antipolar Pbca HfO2 doped with 25 cat.% Zr that successively fills adjacent cation planes perpendicular to the b axis of the polar phase, unstrained Hf24Zr8O64 supercell; LDA; shortest pseudocubic lattice parameter 4.958 Å; median of the three pseudocubic lattice parameters 5.008 Å; max(a_pc, b_pc, c_pc) 5.185 Å